DFT results

amorphous InGaZnO4, Zn atom (bonded to 4 O; 3.71 Å from the defect) at an O vacancy holding two H (charge +2; as one H on metal and a hydroxyl; the missing O was bonded to 3 In and 1 Ga; nearest metals In at 2.1 Å, In at 2.2 Å, Ga at 2.3 Å, In at 2.4 Å and Ga at 3.4 Å) / LAK on r²SCAN geometries (remark: such values missed their lab check; a learned potential made the glass) / nuclear quadrupole coupling constant C_Q of ⁶⁷Zn 16.9 MHz